{"compound": "a-InGaZnO4 (cooling rate 270 K/ps)", "system": "24 Ga atoms, undefected host, quenched structure no. 2", "method": "r2SCAN meta-GGA", "remark": "not checked against measurements; a learned potential made the glass", "σ of the initial-state Ga 1s CLS over atoms [eV]": 0.27, "lowest initial-state Ga 1s core-level shift (CLS) with respect to the mean binding energy [eV]": -0.50, "largest positive deviation of the initial-state Ga 1s core-electron binding energy (CEBE) from its mean over the atoms [eV]": 0.55}